Relaxed structures from a DFT study of Ga on P's site at the In core of the 30° Shockley partial in InP (F-43m)

They can include metastable forms and reference structures, such as a clean host or a free molecule. Learned potentials proposed many of the starting structures, and made any amorphous part.

The defect in the dipole's cell (GaIn288P287), relaxed in r2SCAN:
576
Lattice="22.3452 -20.4671 0.9988 21.172 20.4671 -0.9253 0 0 16.707" pbc="T T T"
P 13.004 9.796 -0.413
P 27.513 9.768 -0.252
In 15.428 10.649 -0.282
In 29.909 10.63 -0.333
P 15.455 13.215 -0.267
P 17.893 6.395 -0.23
P 25.143 6.37 -0.191
In 20.313 7.232 -0.193
In 27.551 7.211 -0.243
P 20.282 9.787 -0.212
In 22.696 10.629 -0.204
P 22.696 13.186 -0.168
In 25.103 14.033 -0.199
In 17.883 14.054 -0.18
In 25.222 3.814 -0.126
P 17.952 16.611 -0.078
P 25.129 16.589 -0.117
In 20.379 17.475 -0.062
In 15.858 0.445 0.034
In 22.938 0.414 0.027
P 13.523 -0.48 0.139
In 27.984 -2.987 0.232
P 32.826 -3.843 0.323
In 13.545 -3.036 0.294
In 11.173 -6.572 0.488
In 32.899 -6.397 0.461
P 11.225 -4.056 0.495
P 8.736 -7.293 0.623
In 35.2 -2.935 0.638
In 6.346 -3.009 0.738
P 6.4 -0.445 0.873
In 4.068 0.468 0.993
P 42.972 -0.436 1.108
In 40.579 0.435 1.181
P 4.415 3.003 1.245
Ga 35.667 -0.458 1.33
In 6.866 3.833 1.305
P 6.927 6.389 1.419
In 35.952 3.868 1.515
P 9.98 -0.64 1.632
P 35.971 6.423 1.563
In 9.365 7.209 1.614
P 11.896 2.923 1.716
P 33.582 2.979 1.706
In 31.155 7.266 1.714
P 31.133 9.815 1.738
In 11.797 10.686 1.657
In 14.305 3.832 1.842
P 14.246 6.389 1.759
P 28.767 6.374 1.838
In 16.668 7.241 1.847
P 16.651 9.8 1.813
In 26.312 10.622 1.842
In 28.835 3.812 1.907
P 21.524 6.379 1.902
In 23.938 7.221 1.897
P 23.903 9.778 1.881
In 19.073 10.641 1.874
P 19.087 13.199 1.909
P 26.304 13.178 1.874
In 21.503 14.048 1.929
P 31.248 -0.483 2.022
P 19.183 2.98 1.952
P 26.432 2.963 1.967
In 21.598 3.824 1.971
P 21.564 16.605 2.02
In 23.976 17.467 1.997
P 24.174 -0.443 2.112
In 12.247 0.412 2.142
In 19.345 0.43 2.134
In 26.578 0.408 2.079
P 16.944 -0.425 2.184
P 19.54 -17.47 2.305
In 21.946 -16.615 2.251
P 22.011 -14.057 2.338
In 24.425 -13.212 2.341
In 21.988 -6.392 2.338
P 21.919 -3.837 2.261
In 17.097 -2.979 2.298
In 24.333 -2.994 2.269
In 17.201 -13.195 2.398
P 24.44 -10.654 2.372
P 17.198 -10.64 2.429
In 19.606 -9.793 2.376
In 26.86 -9.814 2.415
P 26.84 -7.257 2.383
P 19.576 -7.237 2.358
In 14.748 -6.406 2.449
P 29.201 -3.859 2.357
P 14.704 -3.849 2.408
In 31.619 -2.98 2.393
In 29.261 -6.413 2.456
In 9.962 -3.106 2.477
P 31.73 -10.683 2.556
In 12.373 -9.826 2.571
P 12.354 -7.275 2.611
P 34.155 -7.202 2.585
In 33.488 0.538 2.616
In 7.532 -6.443 2.718
In 36.572 -6.303 2.774
P 7.56 -3.89 2.775
P 36.596 -3.702 2.805
In 7.832 0.429 2.802
In 39.066 -2.961 2.994
P 2.987 -0.441 3.101
P 39.3 -0.407 3.226
In 0.602 0.44 3.16
P 8.143 2.929 3.376
In 36.936 0.589 3.453
P 37.127 3.11 3.64
In 10.598 3.729 3.744
P 10.59 6.313 3.725
In 34.776 7.259 3.669
In 32.415 3.925 3.798
P 32.358 6.466 3.796
In 13.005 7.224 3.828
P 13.006 9.799 3.763
In 29.927 10.646 3.835
P 17.888 6.382 3.945
In 27.56 7.228 3.924
P 27.525 9.785 3.921
In 15.422 10.679 3.876
P 15.432 13.254 3.878
P 30.051 2.949 3.98
P 15.528 2.974 3.967
In 17.954 3.824 4.025
In 25.221 3.819 4.045
P 25.153 6.376 3.982
In 20.309 7.227 3.984
P 20.285 9.785 3.962
In 22.701 10.634 3.972
P 22.714 13.193 4.006
In 25.124 14.048 3.976
In 17.867 14.069 3.987
In 30.107 0.371 4.142
P 22.817 2.971 4.066
P 17.925 16.63 4.08
P 25.192 16.611 4.056
In 20.355 17.472 4.111
P 27.716 -0.462 4.214
P 20.579 -0.435 4.207
In 15.66 0.429 4.235
In 22.974 0.419 4.191
P 23.142 -17.47 4.337
In 25.561 -16.61 4.34
In 20.713 -2.988 4.345
In 18.37 -16.581 4.412
P 25.635 -14.053 4.434
In 20.812 -13.189 4.432
P 23.2 -7.239 4.435
In 18.372 -6.394 4.449
P 18.312 -3.839 4.379
P 25.548 -3.85 4.379
In 27.967 -3.005 4.42
P 13.222 -0.435 4.368
P 18.404 -14.027 4.482
In 28.059 -13.208 4.499
P 20.815 -10.634 4.465
P 28.092 -10.646 4.514
In 15.998 -9.801 4.529
In 23.229 -9.795 4.457
P 15.97 -7.249 4.52
In 25.619 -6.404 4.461
P 32.981 -3.717 4.536
In 13.473 -2.987 4.475
P 13.599 -10.663 4.626
In 30.52 -9.795 4.624
P 30.529 -7.222 4.562
In 32.946 -6.302 4.649
In 11.112 -6.364 4.672
P 11.056 -3.772 4.688
P 8.732 -7.266 4.797
In 6.436 -3.003 4.905
In 35.454 -2.925 4.974
P 6.748 -0.443 4.995
In 4.305 0.427 5.133
P 42.879 -0.437 5.279
In 40.488 0.441 5.35
In 33.568 0.666 5.376
P 4.455 2.982 5.41
P 35.839 -0.436 5.545
In 6.892 3.818 5.461
P 6.939 6.38 5.582
In 35.954 3.957 5.75
P 35.974 6.493 5.771
In 9.369 7.21 5.782
In 11.794 10.684 5.831
P 11.847 2.889 5.923
P 33.571 3.146 5.92
P 14.232 6.367 5.939
In 31.15 7.272 5.901
P 31.131 9.82 5.912
In 14.277 3.802 6.03
In 28.825 3.822 6.045
P 28.762 6.381 6.007
In 16.656 7.236 6.014
P 16.641 9.801 5.971
In 19.067 10.64 6.042
In 26.312 10.615 6.018
P 19.191 2.979 6.124
P 26.424 2.968 6.139
In 21.604 3.823 6.145
P 21.528 6.378 6.076
In 23.941 7.219 6.069
P 23.903 9.775 6.056
P 19.085 13.2 6.067
P 26.299 13.17 6.056
In 21.504 14.048 6.095
In 23.982 17.477 6.15
P 31.416 -0.398 6.246
P 21.57 16.607 6.177
P 16.967 -0.434 6.279
P 24.139 -0.445 6.308
In 19.361 0.429 6.267
In 26.528 0.414 6.287
In 21.94 -16.609 6.433
P 21.915 -3.836 6.449
P 19.532 -17.471 6.488
P 22.008 -14.051 6.515
In 24.421 -13.197 6.519
P 24.447 -10.639 6.547
P 19.576 -7.23 6.544
In 21.987 -6.39 6.521
P 14.705 -3.858 6.534
P 29.247 -3.821 6.528
In 17.096 -2.987 6.453
In 24.328 -2.995 6.453
In 17.214 -13.172 6.587
P 17.203 -10.621 6.618
In 19.611 -9.784 6.56
In 26.869 -9.798 6.594
P 26.86 -7.238 6.559
In 14.753 -6.413 6.606
In 29.284 -6.383 6.632
In 31.673 -2.925 6.577
In 12.107 0.404 6.563
P 31.73 -10.683 6.73
In 12.373 -9.83 6.706
P 12.356 -7.281 6.699
P 34.158 -7.21 6.764
In 7.528 -6.459 6.906
In 9.927 -3.106 6.916
In 36.59 -6.379 6.989
P 7.529 -3.911 6.996
P 36.639 -3.82 7.084
In 39.082 -2.978 7.19
P 3.01 -0.428 7.181
In 7.692 0.446 7.226
In 0.614 0.439 7.266
P 39.324 -0.427 7.451
P 8.099 2.965 7.577
P 9.939 -0.633 7.74
In 36.94 0.475 7.651
P 37.116 3.027 7.799
In 10.566 3.747 7.939
P 10.579 6.325 7.903
In 34.754 7.305 7.872
P 13.006 9.795 7.937
In 32.356 3.924 8.006
P 32.349 6.473 7.987
In 12.999 7.223 8.004
In 29.912 10.628 8.014
P 15.558 2.979 8.139
P 17.894 6.397 8.113
In 27.554 7.212 8.106
P 20.281 9.789 8.133
P 27.515 9.769 8.1
In 15.433 10.642 8.061
In 22.697 10.629 8.146
P 15.463 13.204 8.074
P 22.813 2.97 8.247
P 29.997 3.001 8.155
In 17.97 3.844 8.193
In 25.222 3.817 8.226
P 25.145 6.372 8.162
In 20.314 7.233 8.156
P 22.696 13.186 8.18
In 17.888 14.049 8.164
In 25.104 14.032 8.151
P 25.129 16.587 8.232
In 30.148 0.452 8.272
P 17.966 16.607 8.254
In 20.391 17.472 8.286
P 20.529 -0.428 8.395
P 27.762 -0.439 8.365
In 15.861 0.445 8.386
In 22.935 0.417 8.383
P 23.152 -17.473 8.502
In 25.572 -16.613 8.498
In 20.693 -2.98 8.522
P 13.525 -0.48 8.492
In 18.346 -16.606 8.593
P 25.638 -14.056 8.599
In 20.807 -13.199 8.612
P 20.819 -10.641 8.641
In 23.232 -9.795 8.635
P 23.21 -7.238 8.611
In 18.358 -6.384 8.63
In 25.628 -6.395 8.635
P 18.287 -3.828 8.559
P 25.567 -3.839 8.551
In 13.546 -3.036 8.647
In 27.988 -2.984 8.588
P 18.399 -14.047 8.661
In 28.066 -13.221 8.666
P 28.093 -10.656 8.688
In 15.983 -9.787 8.712
P 15.95 -7.231 8.703
P 30.526 -7.228 8.739
P 32.973 -3.742 8.72
P 13.57 -10.61 8.814
In 30.518 -9.801 8.8
In 11.175 -6.573 8.841
In 32.947 -6.322 8.829
P 11.225 -4.057 8.848
P 8.737 -7.295 8.974
In 6.347 -3.012 9.089
In 35.417 -2.919 9.172
P 6.404 -0.448 9.219
In 4.074 0.468 9.336
P 42.98 -0.438 9.445
In 40.588 0.43 9.508
P 4.418 3.002 9.597
P 35.625 -0.396 9.651
In 6.868 3.833 9.656
P 6.927 6.389 9.772
In 35.932 3.894 9.906
P 35.97 6.444 9.93
P 9.98 -0.642 9.983
In 9.364 7.206 9.967
In 11.795 10.673 10.009
P 11.896 2.92 10.068
P 33.529 3.123 10.076
P 14.246 6.383 10.109
In 31.143 7.29 10.083
P 31.128 9.835 10.097
In 14.305 3.827 10.194
P 28.761 6.385 10.196
In 16.671 7.231 10.195
P 16.654 9.787 10.158
P 23.902 9.78 10.234
In 19.074 10.635 10.223
In 26.313 10.622 10.195
P 26.303 13.178 10.227
P 19.183 2.983 10.305
P 26.426 2.969 10.324
In 21.598 3.826 10.325
In 28.825 3.825 10.267
P 21.524 6.382 10.255
In 23.938 7.223 10.25
P 19.09 13.192 10.255
In 21.506 14.044 10.28
In 23.978 17.464 10.348
P 31.269 -0.451 10.369
In 26.565 0.415 10.447
P 21.566 16.601 10.371
P 16.944 -0.423 10.539
P 24.166 -0.441 10.47
In 12.247 0.41 10.495
In 19.344 0.433 10.489
In 21.949 -16.615 10.604
P 21.916 -3.836 10.613
In 24.328 -2.992 10.619
P 19.545 -17.479 10.657
P 22.012 -14.057 10.691
In 24.426 -13.209 10.694
P 24.445 -10.65 10.724
In 19.608 -9.791 10.731
P 19.577 -7.235 10.711
P 26.851 -7.248 10.735
In 21.988 -6.391 10.691
P 29.226 -3.84 10.705
In 17.097 -2.976 10.653
In 31.648 -2.954 10.745
In 33.521 0.654 10.717
In 17.201 -13.188 10.76
P 17.2 -10.634 10.785
In 26.865 -9.807 10.767
In 14.748 -6.401 10.805
In 29.273 -6.396 10.807
P 14.704 -3.845 10.763
In 9.961 -3.107 10.83
P 31.728 -10.686 10.909
In 12.371 -9.814 10.937
P 34.162 -7.22 10.942
P 12.353 -7.265 10.97
In 7.533 -6.446 11.071
P 7.558 -3.892 11.128
In 36.597 -6.396 11.156
P 36.663 -3.839 11.232
In 7.829 0.425 11.154
In 39.11 -3.006 11.352
P 3.002 -0.445 11.443
In 0.622 0.437 11.496
P 39.389 -0.458 11.57
In 36.996 0.369 11.716
P 8.14 2.925 11.729
P 37.114 2.955 11.942
In 34.777 7.262 12.04
In 10.596 3.722 12.096
P 10.587 6.305 12.076
P 13.006 9.78 12.113
In 32.388 3.976 12.193
P 32.348 6.506 12.168
In 13.003 7.209 12.18
In 15.432 10.629 12.238
In 29.925 10.65 12.201
P 15.457 13.188 12.25
P 15.527 2.974 12.322
P 30.04 2.964 12.339
P 17.886 6.382 12.3
P 25.151 6.378 12.339
In 20.307 7.227 12.338
In 27.557 7.233 12.286
P 20.283 9.786 12.317
P 27.522 9.789 12.278
In 22.699 10.634 12.326
In 17.879 14.038 12.346
In 25.122 14.048 12.331
P 22.815 2.973 12.422
In 17.954 3.824 12.379
In 25.22 3.822 12.405
P 22.711 13.194 12.361
P 17.941 16.593 12.449
P 25.189 16.611 12.412
In 30.132 0.385 12.498
In 20.363 17.462 12.469
P 27.736 -0.452 12.564
P 20.577 -0.434 12.563
In 15.659 0.429 12.59
In 22.972 0.421 12.55
P 23.146 -17.472 12.687
In 25.563 -16.611 12.692
P 18.312 -3.839 12.733
P 25.543 -3.849 12.724
In 20.713 -2.986 12.699
P 13.221 -0.434 12.722
In 18.328 -16.626 12.753
P 18.392 -14.062 12.832
P 25.634 -14.055 12.786
In 20.799 -13.208 12.785
P 20.81 -10.648 12.817
In 23.223 -9.801 12.808
P 23.198 -7.244 12.786
In 18.372 -6.393 12.803
In 25.617 -6.405 12.81
In 13.472 -2.986 12.83
In 27.959 -2.998 12.759
In 28.058 -13.21 12.852
P 28.091 -10.648 12.867
In 15.998 -9.799 12.885
P 15.97 -7.247 12.875
P 30.529 -7.226 12.913
P 32.99 -3.73 12.881
P 13.601 -10.66 12.987
In 30.518 -9.798 12.977
In 11.109 -6.359 13.03
In 32.949 -6.313 12.999
P 11.055 -3.768 13.043
P 8.73 -7.263 13.155
In 6.434 -3.004 13.259
In 35.468 -2.958 13.329
P 6.746 -0.445 13.349
In 4.301 0.424 13.488
In 33.637 0.629 13.518
P 42.934 -0.449 13.619
In 40.559 0.437 13.671
P 4.452 2.978 13.764
In 6.888 3.812 13.814
P 35.896 -0.478 13.859
P 6.935 6.373 13.934
In 35.975 3.869 14.061
P 35.984 6.426 14.11
In 9.365 7.199 14.134
P 33.583 3.084 14.241
In 11.791 10.661 14.178
P 11.844 2.887 14.277
P 14.231 6.364 14.295
In 31.149 7.273 14.282
P 16.644 9.788 14.344
P 31.13 9.821 14.279
In 14.275 3.799 14.385
In 28.825 3.824 14.408
P 21.525 6.379 14.432
P 28.76 6.383 14.368
In 16.657 7.226 14.376
In 23.938 7.22 14.425
P 23.9 9.776 14.412
In 19.068 10.633 14.403
In 26.309 10.617 14.375
P 19.088 13.192 14.436
P 26.296 13.171 14.412
P 19.189 2.98 14.481
P 26.425 2.966 14.497
In 21.602 3.824 14.501
In 21.504 14.047 14.455
P 21.569 16.605 14.541
In 23.98 17.477 14.508
P 16.965 -0.434 14.635
P 31.49 -0.394 14.561
In 19.359 0.429 14.623
In 26.543 0.411 14.641
P 24.149 -0.445 14.661
P 19.53 -17.475 14.828
In 21.935 -16.613 14.779
P 21.916 -3.838 14.801
In 17.096 -2.987 14.808
In 24.328 -2.996 14.803
P 22.005 -14.056 14.867
In 17.207 -13.192 14.934
In 24.417 -13.201 14.871
P 24.44 -10.644 14.9
In 19.608 -9.793 14.911
In 26.862 -9.804 14.945
P 19.575 -7.237 14.896
P 26.849 -7.245 14.909
In 21.986 -6.394 14.873
P 14.705 -3.858 14.888
P 29.216 -3.831 14.864
In 31.628 -2.932 14.883
In 12.104 0.404 14.918
P 17.201 -10.637 14.968
In 14.752 -6.413 14.961
In 29.272 -6.392 14.977
P 31.724 -10.696 15.082
In 12.372 -9.83 15.064
P 12.355 -7.28 15.055
P 34.152 -7.237 15.111
In 7.524 -6.456 15.263
In 36.588 -6.423 15.331
In 9.924 -3.104 15.272
P 7.526 -3.909 15.352
P 36.634 -3.879 15.424
In 39.077 -3.009 15.546
P 3.012 -0.428 15.543
In 0.614 0.435 15.631
In 7.686 0.445 15.583
P 39.461 -0.471 15.763
P 8.096 2.964 15.932
In 37.093 0.353 16.003
P 9.936 -0.631 16.096
P 37.135 2.96 16.126
In 34.764 7.272 16.202
In 10.565 3.746 16.294
P 10.578 6.324 16.257
P 32.367 6.414 16.339
In 32.401 3.848 16.355
In 12.998 7.223 16.36
P 15.556 2.979 16.495
P 30.015 2.989 16.506
In 30.2 0.442 16.594
P 22.813 2.967 16.601
In 17.968 3.843 16.551
P 20.532 -0.43 16.747
P 27.797 -0.44 16.71
P 23.144 -17.476 16.855
In 18.338 -16.615 16.936
In 25.565 -16.621 16.852
P 18.288 -3.832 16.912
P 25.564 -3.841 16.904
In 20.695 -2.983 16.876
P 18.401 -14.055 17.01
P 25.63 -14.065 16.952
In 20.806 -13.203 16.965
In 28.057 -13.236 17.018
P 28.075 -10.675 17.041
P 20.816 -10.645 16.994
In 23.229 -9.798 16.989
P 23.207 -7.241 16.964
In 18.357 -6.389 16.981
In 25.625 -6.398 16.988
In 15.981 -9.797 17.06
P 30.483 -7.271 17.088
P 15.95 -7.24 17.055
P 13.573 -10.637 17.159
In 30.499 -9.833 17.152
